First-principles data

reaction of adsorbed Al(CH3)2ClI with adsorbed Cu to form adsorbed Al(CH3)ClI and adsorbed Cu(CH3) on the Al-terminated (001) surface of θ-phase CuAl2 by RPBE//rev-vdW-DF2 (remark: the surface itself rearranges; the path may rise further; only an estimate, as no saddle converged) => E_a relative to separately adsorbed reactants 0.43 eV
formation of Hhfac* and NH2NH* from hfac* and N2H4* on Ir(211), Hhfac: hexafluoroacetylacetone (enol), hfac: hexafluoroacetylacetonate by rev-vdW-DF2 (remark: this method missed its lab check) => E_a relative to separately adsorbed reactants 0.56 eV
elementary step *Al(CH3)3Cl + *MoO2Cl → *Al(CH3)2Cl + *MoO2(CH3)Cl on the Mo(110) surface by r2SCAN+rVV10//rev-vdW-DF2 (remark: the same calculation in rev-vdW-DF2 missed its lab check; a pose with a barely broken bond is lower; a lower minimum lies just before the saddle; only an estimate, as no saddle converged; further bonds break past the saddle) => E_a relative to separately adsorbed reactants 0.10 eV
the reaction HI* + O* → OH* + I* on Al/Sc-terminated Al3Sc(111) by RPBE//rev-vdW-DF2 => E_a relative to separately adsorbed reactants 0.21 eV
the reaction Si2H6* + Br* → SiH3SiH2* + HBr* on Si-terminated NbSi2(10-12) by RPBE//rev-vdW-DF2 => E_a relative to separately adsorbed reactants 1.45 eV
reaction MoF6* + SiCl3* → MoF5* + SiCl3F* on the Si-terminated tetragonal MoSi2(112) surface by r2SCAN+rVV10//rev-vdW-DF2 (remark: the same calculation in rev-vdW-DF2 missed its lab check; the path may rise further; only an estimate, as no saddle converged; further bonds break past the saddle) => E_a relative to separately adsorbed reactants 0.53 eV
reaction Al(CH3)2Cl* + RuCl4* → Al(CH3)2Cl2* + RuCl3* on the Al-terminated RuAl(100) surface by RPBE//rev-vdW-DF2 (remark: close to its periodic image, so may depend on the cell's size; further bonds break past the saddle) => E_a relative to separately adsorbed reactants 1.13 eV
reaction of adsorbed TaHCl4 with adsorbed H to form adsorbed TaCl4 and adsorbed H2 on the Al-terminated (110) facet of Al3Ta by optB88-vdW//rev-vdW-DF2 (remark: the same calculation in rev-vdW-DF2 missed its lab check; a lower minimum lies just before the saddle) => E_a relative to separately adsorbed reactants 1.00 eV
the reaction Ti(CH3)* + H* → Ti* + CH4* on Al-terminated Al3Ti(110) by rev-vdW-DF2 (remark: this method missed its lab check; the saddle is only one stage's, and another may be higher; DFT didn't follow the whole path) => E_a relative to separately adsorbed reactants 0.42 eV
the reaction Ru(acac)3* + O* → Ru(acac)2* + CH3C(O)2CHC(CH3)O* on Ru(0001) precovered with 5.0 O per nm², 1.59 nm² cell, acac: acetylacetonate by rev-vdW-DF2 (remark: this method missed its lab check on clean surfaces' barriers; the barrier may be far too high, as the path may not begin at the reactant's lowest pose; the barrier may be too low, as DFT didn't follow the whole path; DFT didn't follow the whole path) => E_a relative to separately adsorbed reactants 1.68 eV
reaction of adsorbed MoCl with adsorbed H to give adsorbed Mo and adsorbed HCl on the Si-terminated (110) surface of Mo3Si by optB88-vdW//rev-vdW-DF2 (remark: the same calculation in rev-vdW-DF2 missed its lab check) => E_a relative to separately adsorbed reactants 1.78 eV
the reaction Ta(NH2)Cl* + H* → Ta(NH2)* + HCl* on N-terminated ε-TaN(10-11) by r2SCAN+rVV10//rev-vdW-DF2 (remark: the same calculation in rev-vdW-DF2 missed its lab check; freeing the products takes more than this barrier; only an estimate, as no saddle converged; a reactant or product has no intact minimum) => E_a relative to separately adsorbed reactants 3.27 eV